{"compound": "Sc2InGaAl2N6", "space_group": "C2", "method": "optB88-vdW", "remark": "doubtful: it includes the strain energy of another functional's geometry", "energy of mixing from ScInAlN3 and ScGaAlN3 in the Imm2 structure [meV/atom]": 8.409}